Calculated properties

HSEsol predicts that Al4InAs3Sb2(100) (C2, monoclinic) (4.7 Å film) has a theoretical bandgap of 0.41 eV.
HSE06+D3(BJ) gives WTa2S5Se (Cm, monoclinic) a theoretical bandgap of 0.00 eV.